DFT results

Crystal	Symmetry	System	Theory	Remark	Result
Ca4Al6O12S	I-43m	-	EOM-CCSD	-	mean energy of the F centre's absorption band by EOM-CCSD 3.02 eV; photon energy of the lowest part of the F centre's band by EOM-CCSD 3.017 eV; splitting of the F centre's band by EOM-CCSD 0.00 eV
TiNbMo	Fmm2	-	r2SCAN+rVV10	-	volume 17 Å³ per atom
orthorhombic CaZr3O	Cmcm, #63	-	r2SCAN meta-GGA	the magnetic order is undecided	largest atomic moment 0.06 μB; magnetisation 0.03 T; size of the spin polarisation at Fermi level 22 %
orthorhombic Sr3Bi5	Fdd2, #43	(010)-oriented surface	RPBE	-	adsorption energy of whole CO2 in RPBE -0.35 eV
orthorhombic La3NiSi3	Imm2, #44	-	r2SCAN meta-GGA	-	bulk modulus 70 GPa
triclinic FeGa8Si7O28	P1, #1	(10-1)-oriented surface	r2SCAN meta-GGA	may be polar	surface energy 1.0 J/m²
tetragonal Er5NiS4	I4/m, #87	(001)-oriented surface	r2SCAN meta-GGA	on (001), next to Er and Ni	energy of NH3's fragments side by side in r2SCAN -2.49 eV
monoclinic La2(CN2)3	C2/m, #12	-	r2SCAN+rVV10	-	shear modulus 29 GPa; Young's modulus 80 GPa